{"compound": "GaN:O (P63mc, [O] = 2.7×10²¹ cm⁻³, 6.25% of N sites)", "system": "non-SOC calculation, ordered array of neutral impurities, host at its undoped r2SCAN lattice constants", "method": "HSE06 on r2SCAN geometries", "remark": "not checked against measurements", "Fermi level relative to the conduction band minimum in the rigid-band model of the undoped host with the same number of electrons [eV]": 1.897, "g(EF) of the undoped host in the rigid-band model at equal electron concentration [per eV per cm³]": 3.6e+21}
{"compound": "GaEt3 adsorbed on bare TiN(111), ending in Ti", "system": "coverage 1.08 per nm², reacted: split into GaC2H5 (on Ti), 2 × C2H2 (on Ti) and 6 × H (on Ti), 2 Ga-C and 6 C-H bonds opened", "method": "rev-vdW-DF2", "remark": "the same calculation in r2SCAN+rVV10 missed its lab check; other products may be lower", "reactive adsorption energy E_ads vs. gas-phase adsorbate (more negative = stronger binding) [eV]": -10.69}
{"compound": "isolated Ga⁰–W⁰ atom pair", "system": "lowest-lying state found, measured from the free-atom dissociation limit", "method": "scalar-relativistic MP2", "remark": "not checked against measurements", "two-body interaction energy at 0.9 Å separation [eV]": 271.7}
{"compound": "CuAl2 (copper dialuminide)", "space_group": "I4/mcm", "system": "bromine trapped by the copper vacancy, Br coordination: 6 Al + 2 Cu, one Al relocated (Al site → Cu site)", "method": "r2SCAN", "minimum Br-Al distance [angstrom]": 2.53, "minimum Br-Cu distance [angstrom]": 2.76, "off-center displacement of Br from the vacancy at the nearest ideal Al site [angstrom]": 1.13}
{"compound": "amorphous Al2O3 with 7.2×10¹⁴ OH/cm²", "system": "tricarbonyl(cycloheptatriene)molybdenum adsorbed on a full inhibitor layer of butylphosphonic acid (bound by BuPO3H2 + OH* → PC4H10O3* + H2O; 5.4 per nm²), less one molecule per cell,, 1.11 nm² surface unit cell", "method": "r2SCAN+rVV10", "remark": "not checked against measurements; one patch of a glass that a learned potential made; the reference layer relaxed to a lower form; the slab has a lower form", "E_ads of the molecule (negative = bound) [eV]": -0.76}
{"compound": "wurtzite AlN", "space_group": "P63mc", "system": "B on Al's site next to O on N's site, in its lowest form at each charge", "method": "r2SCAN", "remark": "not checked against measurements", "ε(+/0) − Ev [eV]": 4.09, "pressure coefficient of ε(+1/0) − EV [meV/GPa]": 9, "d[EC − ε(+1/0)]/dP [meV/GPa]": 33}
{"compound": "amorphous HfO2 with 6.7×10¹⁴ OH/cm²", "system": "reaction triazole → C2H2N3* + H* (by N-H scission; triazole = 1,2,4-triazole), 1.19 nm² surface unit cell", "method": "rev-vdW-DF2//r2SCAN+rVV10", "remark": "not checked against measurements; one patch of a glass that a learned potential made", "E(adsorbed products) − E(separated reactants) [eV]": -0.95}
{"compound": "bixbyite In2O3", "space_group": "Ia-3", "system": "S on O's site, charge +1, spin 1/2, about C1 symmetry, nucleus: In with 5 O at 2.09 to 2.22 Å and 1 S at 2.81 Å, 2.81 Å from the atom with the most spin", "method": "r2SCAN on HSE06 geometries", "remark": "this charge is never the stable one", "NQCC of ¹¹⁵In [MHz]": -122, "Voronoi atomic spin population ρ [electrons]": 0.017}
{"compound": "dissociation of adsorbed Al(N(CH3)2)3Cl into adsorbed Al(N(CH3)2)3 and Cl on Al-terminated RuAl(100)", "method": "harmonic transition-state theory on r2SCAN+rVV10//rev-vdW-DF2", "remark": "the same calculation in rev-vdW-DF2 missed its lab check on barriers", "log10 of the rate constant of the forward reaction in s⁻¹ at 200 °C": 2.9, "log10 of the rate constant of the forward reaction in s⁻¹ at 300 °C": 4.8, "log10 of the rate constant of the forward reaction in s⁻¹ at 400 °C": 6.0, "base-10 logarithm of the per-site reverse rate constant in s⁻¹ at 300 °C and unit coverages": 4.8}
{"compound": "oxidation of the Si–H bond in the silicon cluster model Si(SiH3)2F–H by peracetic acid in water", "system": "extra explicit H2O: 3, etchant: 1 mol/L, reaction type: multistep oxidation", "method": "r2SCAN-D4/SMD//B3LYP-D4", "remark": "this method missed its lab check; the change with temperature is unreliable", "log10 of the Eyring rate constant per bond (s⁻¹) at 80 °C and 1 M etchant": 5.3}
{"compound": "product complex for the gas-phase ligand-exchange reaction MoCl5 + AlI3 → MoCl4I + AlClI2", "system": "spin-1/2 state", "method": "PBE0-D3(BJ)//ωB97X-D3(BJ)", "remark": "not checked against measurements", "ΔH_298 with respect to the isolated reactants [kJ mol⁻¹]": -119.7}
{"compound": "gas-phase reaction Be(OiPr)2 → Be(OiPr) + OiPr", "method": "a collision-limit estimate on ωB97M(2)//PBE0-D3(BJ)", "remark": "not checked against measurements", "log10 of an upper bound on the high-pressure rate constant in s⁻¹ at 200 °C": -37.2, "log10 of an upper bound on the high-pressure rate constant in s⁻¹ at 300 °C": -27.3, "log10 of an upper bound on the high-pressure rate constant in s⁻¹ at 400 °C": -20.3}
{"compound": "Ga-Zn-O in the amorphous phase (Ga:Zn at. ratio 2:1)", "system": "O atom (bonded to 2 Ga and 1 Zn; 2.97 Å from the defect) at an O vacancy holding one H (charge +1; as H on metal; the missing O was bonded to 3 Ga; nearest metals Ga at 1.8 Å, Ga at 2.0 Å, Ga at 2.3 Å, Zn at 3.2 Å and Ga at 3.3 Å)", "method": "r2SCAN", "remark": "such values missed their lab check; a learned potential made the glass", "¹⁷O quadrupolar coupling constant C_Q [MHz]": 5.92, "electric field gradient asymmetry parameter": 0.55}
{"compound": "InGaZnO4 (amorphous, low density, 5.53 g/cm³)", "system": "O atom (bonded to 1 In, 1 Ga and 1 Zn; 2.92 Å from the defect) at an O vacancy holding one H (charge +1; as H on metal; the missing O was bonded to 1 In, 2 Ga and 1 Zn; nearest metals Ga at 1.7 Å, In at 2.5 Å, Ga at 2.6 Å, Zn at 2.7 Å and Ga at 3.4 Å)", "method": "HSE06 on r2SCAN geometries", "remark": "such values missed their lab check; a learned potential made the glass; the sign means little, as η is near 1", "¹⁷O quadrupolar coupling constant C_Q [MHz]": 4.54}
{"compound": "gaseous BH3(PMe3)⁺", "system": "doublet, cation of: trihydrido(trimethylphosphine)boron", "method": "ωB97X-D3(BJ)", "highest Hirshfeld spin population on one terminal hydrogen atom bound to the central boron": 0.18, "Hirshfeld spin on the P(CH3)3 fragment": 0.11}
{"compound": "In-Zn-O in the amorphous phase (In:Zn at. ratio 1:3)", "system": "In atom (with a share of the trapped electrons; neighbours O at 2.08, 2.12, 2.22 and 2.33 Å; nearest metal In at 2.79 Å; 2.96 Å from the defect) at interstitial H (charge -1; as a hydroxyl; nearest metals Zn at 2.4 Å, Zn at 2.5 Å, Zn at 2.6 Å, Zn at 2.6 Å and Zn at 2.7 Å)", "method": "r2SCAN", "remark": "such values missed their lab check, which had only other elements; a learned potential made the glass; it may ionize in a larger cell; metals trap two of the electrons, and in HSE06 such forms are almost never as stable as charge +1", "¹¹⁵In quadrupole coupling C_Q (eQV_zz/h) [MHz]": 183, "electric field gradient asymmetry parameter": 0.58}
{"compound": "isolated H⁰–Hf⁰ atom pair", "system": "lowest state found, impact parameter b = 0, vs. Ecm", "method": "scalar-relativistic PBE0", "remark": "not checked against measurements", "minimum internuclear distance at a collision energy of 300 eV [angstrom]": 0.3649, "minimum internuclear distance at a collision energy of 1000 eV [angstrom]": 0.2211, "minimum internuclear distance at a collision energy of 3000 eV [angstrom]": 0.1273}
{"compound": "diamond-cubic Ge", "space_group": "Fd-3m", "system": "Ag migration by the interstitial mechanism, path: the lowest for long-range travel, charge +1", "method": "HSE06", "remark": "the same calculation in r2SCAN missed its lab check", "ΔP_min, lowest principal value of the transition-state elastic dipole tensor less the orientational average of the ground-state one (P > 0 for expansion) [eV]": -1.5, "middle eigenvalue of ΔP = P_saddle − ⟨P_ground state⟩, with ⟨ ⟩ the average over orientations (positive for lattice expansion) [eV]": 3.0, "largest eigenvalue of ΔPij = Pij(saddle) − ⟨Pij(ground state)⟩ averaged over orientations (positive for lattice expansion) [eV]": 3.0}
{"compound": "the aqueous oxidation of the Si-Si bond of SiH2(OH)-SiH2F (a cluster model of silicon) by HO2⁻", "system": "3 further explicit waters, etchant at 1 mol/L, multistep oxidation", "method": "ωB97M-V/C-PCM//B3LYP-D4", "remark": "this method missed its lab check", "Gibbs free energy of association of the separated reactants into the reactant complex at 25 °C [kJ mol⁻¹]": -27.9, "ΔG‡(TS1) relative to separated reactants (Si–O formation + 2 H transfers, 25 °C) [kJ mol⁻¹]": -3.8, "G_rel (intermediate, scissile bond intact, 25 °C, zero at separated reactants) [kJ mol⁻¹]": -46.1, "TS2 free energy at 25 °C referenced to infinitely separated reactants (Si-O bond making, Si-Si and O-O bond breaking, 3 H transfers) [kJ mol⁻¹]": -19.1, "Gibbs free energy change from the separated reactants to the product complex at 25 °C [kJ mol⁻¹]": -613.1}
{"compound": "the reaction cyclo[CH(SiH2)CHCHCHCH]* → cyclo[CH(SiH)CHCHCHCH]* + H* on Si-terminated ZrSi2(021) (axes c < a < b)", "method": "optB88-vdW//rev-vdW-DF2", "remark": "not checked against measurements", "reaction energy with each species adsorbed separately [eV]": -0.23}
{"compound": "TiN(111), with a full layer of O in the places of the next N, and H on one O in three versus methylated amorphous SiO2 (a model of SiOCH), with 2.8 Si-CH3 and 1.4 OH per nm²", "system": "initial uptake of bis(ethylcyclopentadienyl)ruthenium after the inhibitor butylphosphonic acid (100 Pa; a full layer wherever it stays), at 10 Pa precursor", "method": "transition-state theory on r2SCAN+rVV10 (no better than guessing on published processes)", "remark": "this method missed its lab check on sticking probabilities; first steps on ideal surfaces, not a film's selectivity; one patch of a glass that a learned potential made; the slab may have a lower form; this approach missed its lab check on selectivity; uptake on oxidised TiN is rough", "log₁₀ of the uptake-rate ratio of oxidized TiN to SiOCH at 250 °C": 1.9, "log₁₀ of the uptake-rate ratio of oxidized TiN to SiOCH at 350 °C": 1.6}
{"compound": "the gas-phase dissociative electron attachment e⁻ + RuH(PF3)3 → RuH(PF3)2 + PF3⁻", "method": "PBE0-D3(BJ)//ωB97X-D3(BJ)", "remark": "not checked against measurements", "thermochemical onset at 0 K [eV]": 1.96}
{"compound": "TiI2/C49-TiSi2(021) (Si-terminated, a < c < b)", "method": "rev-vdW-DF2", "shortest Ti–Si bond length between adsorbate and surface [angstrom]": 2.50, "shortest Ti(adsorbate)–Ti(surface) bond length [angstrom]": 2.93, "shortest I–Ti bond length between adsorbate and surface [angstrom]": 3.11, "shortest I–Si bond length between adsorbate and surface [angstrom]": 3.06, "d_max(Ti-I) within the adsorbate [angstrom]": 2.85}
{"compound": "transition structure for gas-phase silyl-group transfer between Hf(CH3O)4 and Si2H6 to form Hf(CH3O)3(SiH3) and SiH3OCH3", "system": "on the singlet surface", "method": "ωB97X-D3(BJ)", "r_Hf–O (breaking bond) [angstrom]": 2.23, "Mayer bond order of the breaking Hf–O bond": 0.38, "Si–Si distance of the bond being broken [angstrom]": 2.58, "breaking Si···Si Mayer bond order": 0.65, "Hf-Si distance (forming bond) [angstrom]": 2.82, "MBO of the forming Hf–Si bond": 0.36}
{"compound": "gas-phase ligand exchange MoO2Cl2 + Al(N(CH3)2)3 → MoO2(N(CH3)2)Cl + Al(N(CH3)2)2Cl", "method": "transition-state theory with Eckart tunneling on r2SCAN-D4//ωB97X-D3(BJ)", "remark": "not checked against measurements; overstated, as the saddle lies below the reactants; the pair may be trapped as a complex", "log10 of the bimolecular rate constant in cm³/(molecule·s) at 100 °C (high-pressure limit)": -10.0, "log10 of the bimolecular rate constant in cm³/(molecule·s) at 200 °C (high-pressure limit)": -11.3, "log10 of the bimolecular rate constant in cm³/(molecule·s) at 300 °C (high-pressure limit)": -12.1, "log10 of the bimolecular rate constant in cm³/(molecule·s) at 400 °C (high-pressure limit)": -12.7}
{"compound": "adsorbed NCHCHN on Al/Ni-terminated NiAl(110)", "method": "optB88-vdW//rev-vdW-DF2", "remark": "the same calculation in rev-vdW-DF2 missed its lab check", "ΔEf (vs. NH3(g), CH4(g), H2(g)) [eV]": 2.49}
{"compound": "Rh2Sb", "space_group": "Pnma", "system": "after r2SCAN structural relaxation, unit cell with b < a < c", "method": "LAK", "average Fermi velocity [×10⁵ m/s]": 2.70}
{"compound": "Al (aluminium)", "space_group": "Fm-3m", "system": "(111) cleavage with Hf replacing Al atoms at the fracture plane, 1 Hf per 4 primitive in-plane unit cells (planar density 3.63 × 10¹⁴ cm⁻²), electrically neutral cell, fracture plane between layers initially 2.30 Å apart", "method": "r2SCAN", "remark": "not checked against measurements", "relaxed cleavage energy (sum over both faces) [J m-2]": 2.05}
{"compound": "L12 TaRh3", "space_group": "Pm-3m", "system": "(001) top surface, current along [100], single crystal with fully diffuse surfaces", "method": "r2SCAN + a Boltzmann size-effect model", "remark": "not checked against measurements; its bulk resistivity comes from a calculation that missed its lab check", "295 K resistivity of a square nanowire, 5 nm × 5 nm cross-section [micro-ohm cm]": 27.4, "295 K resistivity of a square nanowire, 10 nm × 10 nm cross-section [micro-ohm cm]": 17.9, "295 K resistivity of a square nanowire, 20 nm × 20 nm cross-section [micro-ohm cm]": 13.0}
{"compound": "Ru(0001) slab with H adatoms in threefold fcc sites at full monolayer coverage", "system": "F atom (in C2H2F3O2; bonded to C; one of 3 alike) of reacted CF3COOH (turned into C2H2F3O2 (with H from the slab, on Ru)), coverage = 0.99/nm2", "method": "RPBE ΔSCF on r2SCAN+rVV10 geometries", "remark": "its lab check passed, but had no case like this; other products may be lower", "binding energy Eb of the fluorine 1s level with respect to the Fermi energy after calibration to one experimental line [eV]": 687.69}
{"compound": "In-Zn-O in the amorphous phase (In:Zn at. ratio 5:1)", "system": "O atom (bonded to 4 In at 2.10 to 2.42 Å), quenched structure 1, no defects", "method": "LAK on r2SCAN geometries", "remark": "such values missed their lab check; a learned potential made the glass", "¹⁷O quadrupolar coupling constant C_Q [MHz]": 2.79}
{"compound": "asymmetric 61.9° grain boundary (1 -5 5)/(-7 -1 1) (Σ17) in CsCl-type OsAl", "method": "RPBE", "remark": "not checked against measurements", "EGB [J m-2]": 1.29}